Computed values

| Crystal | Case | Functional | Remark | NQCC C_Q for ¹⁷O [MHz] | Quadrupolar asymmetry parameter ηQ |
|---|---|---|---|---|---|
| amorphous InGaZnO4 | O atom (bonded to 2 In, 1 Ga and 1 Zn; 2.01 Å from the defect) at interstitial H (charge +1; as a hydroxyl; nearest metals Zn at 2.2 Å, In at 2.5 Å, In at 2.6 Å, Ga at 2.6 Å and In at 2.7 Å) | r2SCAN | such values missed their lab check; a learned potential made the glass | 4.36 | 0.40 |